DFT results

* RbKCd2As2 in P-3m1: DFT (PBEsol) E_f -0.37 eV/atom
* K2Li4PSb in Pmm2: PET-MAD-S 1.6 (machine-learned potential) E_f -0.67 eV/atom
* YZn2Ge2 in P-3m1: MACE-MPA-0 (machine-learned potential) E_f -0.40 eV/atom
* TiMo2N in P4/nmm: PET-OMAD-S (machine-learned potential) E_f -0.90 eV/atom
* Ga2Al2As3Sb in R3m: DFT-LDA E_f -0.34 eV/atom
* TiWCAs in P-6m2: PET-OMat-S (machine-learned potential) E_f -0.48 eV/atom
* MgZn3STeSe2 in Pmm2: DFT (r2SCAN) E_f -0.91 eV/atom
* ZrTaSn2S4Se4 in C2/m: rVV10 E_f -0.75 eV/atom
* RbLi2Sb in R3m: hybrid DFT (HSE06) (remark: doubtful: it includes the strain energy of another functional's geometry) E_f -0.62 eV/atom
* LiHgCl3 in C2/m: optB88-vdW E_f -1.39 eV/atom
* NaScS2 in R-3m: PET-OMAD-S (machine-learned potential) E_f -1.80 eV/atom
* ZrTaIr6 in P4/mmm: hybrid DFT (HSE06) (remark: doubtful: it includes the strain energy of another functional's geometry) E_f -0.90 eV/atom
* Sn3C in Imm2: DFT-LDA (remark: doubtful: it includes the strain energy of another functional's geometry) E_f 0.54 eV/atom
* SrHe2TiF6 in Fm-3m: DFT (r2SCAN) E_f -3.13 eV/atom
* ZnPSeS2 in C2/m: r²SCAN+D4 (remark: doubtful: it includes the strain energy of another functional's geometry) E_f -0.52 eV/atom
* Ti4MoV3C4 in R3m: r²SCAN+SOC E_f -0.57 eV/atom
* SrAlSiO4F in C2/c: DFT (PBEsol) E_f -3.19 eV/atom
* Cs2K2ZnP2 in R-3m: SOGGA E_f -0.30 eV/atom
* Cd2NF in I4_1/amd: DFT (r2SCAN) E_f -0.68 eV/atom
* WRu2Ge in P4/mmm: PET-OMat-S (machine-learned potential) E_f -0.09 eV/atom
* LaCoH6 in R-3m: BLYP E_f -0.46 eV/atom
* CaAl2C2 in P-3m1: PET-OMat-S+D3(BJ) (machine-learned potential) E_f -0.30 eV/atom
* Sc2RuCo in Fm-3m: DFT (r2SCAN) E_f -0.44 eV/atom
* HfCr2N in P4/nmm: OFR2 E_f -0.87 eV/atom
* LiClF in I4/mmm: BLYP E_f -1.86 eV/atom
* Sr2Bi2O2Te3 in C2/m: DFT (r2SCAN) E_f -1.53 eV/atom
* LaIrSiN in P4/nmm: hybrid DFT (HSE06) E_f -1.39 eV/atom
* SrMg2InAl in I4mm: SCAN E_f -0.30 eV/atom
* Ti4ZnAlN2 in P-6m2: DFT (PBEsol) E_f -1.22 eV/atom
* HfTaSi in P4/nmm: MS2 E_f -0.59 eV/atom
* B2Al2P3As in P3m1: r²SCAN+rVV10 E_f -0.26 eV/atom
* NaLa2TaSO5 in Pc: BEEF-vdW (remark: doubtful: it includes the strain energy of another functional's geometry) E_f -2.90 eV/atom